DFT results

compound	space group	system	method	refractive index at 589 nm (for photon energies below the direct gap)	birefringence Δn at 589 nm for a photon energy below the direct gap
monoclinic lanthanum niobium oxide LaNb$_3$O$_6$	#8	gap: HSE06, wavelength: 589, thickness: 500	r2SCAN with independent particles and HSE06's gap, at 589 nm	3.20	1.187
tetragonal barium indium selenide BaIn$_2$Se$_4$	#125	gap: HSE06, wavelength: 589, thickness: 500	r2SCAN with independent particles and HSE06's gap, at 589 nm	2.56	0.211